DFT results

| Compound | Symmetry | Case | Theory | Remark | Result | expt. |
|---|---|---|---|---|---|---|
| (1 0 0) Fe5Ga surface | No. 65 | t_film = 3.9 Å | r2SCAN+SOC | - | magnetic moment 2.3 μB per atom | - |
| (0 1 0) Sc3FeC4 surface | No. 71 | t_film = 4.3 Å | HSE06 | - | magnetic moment 0.1 μB per atom | - |
| (0 1 0) Sr2Zn3O5 surface | No. 71 | t_film = 4.2 Å | r2SCAN | - | surface energy 0.8 J/m2 | - |
| NbPd8 | - | (100)-cut slab, around 8 Å thick, {110} surface in the parent cubic setting, substitutional Ni on the outermost Pd sites | r2SCAN | - | magnetic moment 0.3 μB per atom | - |
| Al4SbP3 | P-43m | - | PBEsol | - | isotropic aggregate V_S 3.663 km s⁻¹; Debye temperature from elastic constants 430.6 K | - |
| (1 0 0) VFePtPd surface | No. 119 | t_film = 7.5 Å | SevenNet-l3i5 (machine-learned potential) | - | surface energy 1.8 J/m2 | - |
| (0 0 1) Nb6Mo5Al surface | No. 71 | t_film = 13.6 Å | PBEsol | - | D(E) averaged from about 0.2 eV below to about 0.2 eV above E_F 0.861 states/eV per atom | - |
| TiTaO4 | No. 14 | - | r2SCAN | - | minimum interatomic distance 1.974 Å | - |
| MgRhZn | No. 107 | Al_Zn center, 1 out of 9 | r2SCAN | - | D(E) averaged from about 0.4 eV below to about 0.4 eV above E_F 0.273 states/eV per atom | - |
| CaCu4In8 | No. 12 | V_In[0] center (site 4 of 4), 26-atom simulation cell | BEEF-vdW | - | D(E) averaged from about 0.4 eV below to about 0.4 eV above E_F 0.348 states/eV per atom | - |
| (0 0 1) foordite tin niobate surface | - | t_film = 8.3 Å | r2SCAN+D3(BJ) | - | calculated band gap E_g 2.8 eV | bulk SnNb2O6 (C2/c): optical gap = 2.3 eV (powder, diffuse reflectance) |
| Sc3SeS2 | No. 12 | - | HSE06 | - | calculated band gap E_g 0.0 eV | - |
| Pt9AuCu2 | No. 123 | V_Au[0] center, pure-element reservoirs, 48-atom supercell | r2SCAN | - | E_f 0.7 eV | - |
| (0 0 1) In2Te surface | No. 12 | t_film = 12.4 Å | PBEsol | - | D(E) averaged from about 0.2 eV below to about 0.2 eV above E_F 0.254 states/eV per atom | - |
| Zr2Te | No. 12 | - | LDA | - | calculated band gap E_g 0.0 eV | - |
| Co4Ni3Ag | No. 10 | V_Ni[0] center (next to 8 Co and 4 Ni), 32-atom simulation cell | r2SCAN | - | average nearest-neighbor outward relaxation at the defect site -0.029 Å; maximum change in position of a host atom 0.087 Å | - |
| TiAgAl2 | No. 99 | V_Al[0] center (next to 4 Ag and 8 Al), 32-atom simulation cell | PBEsol | - | D(E) averaged from about 0.4 eV below to about 0.4 eV above E_F 0.576 states/eV per atom | - |
| Ca3LaPt8 | Cm | Sr substituting for Ca (next to 4 Ca and 12 Pt), 1 in 9 | PBEsol | - | D(E) averaged from about 0.4 eV below to about 0.4 eV above E_F 0.592 states/eV per atom | - |
| (1 0 0) BaIrPtGa2 surface | No. 129 | t_film = 8.7 Å | HSE06 | - | workfunction 3.4 eV | - |
| LiCl | P63/mmc | (11-20) surface, 10.6 Å film | HSE06 | - | electron affinity 1.5 eV | - |
| In2TeS | No. 160 | ultrathin sheet, 3-layer slab | TASK | doubtful | ionisation energy 6.0 eV | - |
| Zn2Al3MnS8 | R-3m | - | PBEsol | - | magnetic moment 0.2 μB per atom | - |
| SrRu2GeP | No. 107 | - | PBEsol | - | bulk modulus 96 GPa | - |
| Mg3NbCo8 | No. 156 | - | PBEsol | - | D(E) averaged from about 0.4 eV below to about 0.4 eV above E_F 1.170 states/eV per atom; spin polarisation of the electronic states near the Fermi level -38.55 %; highest spin magnetic moment among all atomic sites 1.265 Bohr magnetons | - |
| (11-20) CoPdNi2 surface | No. 160 | t_film = 6.4 Å | HSE06 | - | calculated band gap E_g 0.0 eV | - |
| Mn2CoGe | No. 216 | Ru_Co center, 1 out of 8 | PBEsol+DMFT | - | max. long-lived d moment (PM state) 3.339 Bohr magnetons; largest unscreened (instantaneous) d-shell local moment 3.539 Bohr magnetons | - |
| TaWO4 | No. 31 | - | r2SCAN | - | formation energy from the elements -2.4 eV/atom | - |
| GaAl3AsSb3 | P3m1 | (11-20) surface, 6.4 Å film | sX-LDA | - | calculated E_g (direct) 0.930 eV | - |
| TaMo7N8 | No. 8 | V_Mo[0] center (site 1 of 5), 32-atom simulation cell | r2SCAN | - | D(E) averaged from about 0.4 eV below to about 0.4 eV above E_F 0.418 states/eV per atom | - |
| Cu2HgSnSe3Te | No. 8 | V_Sn[0] center, pure-element reservoirs, 32-atom supercell | PBEsol | - | E_f 2.3 eV | - |
| NbMoN2 | No. 162 | - | r2SCAN | - | V/N 10 Å³/atom | - |
| Cd3Se2Te | No. 43 | - | vdW-DF3-opt1 | - | calculated largest gap near E_F 0.352 eV; calculated HOMO-LUMO gap 0.352 eV | - |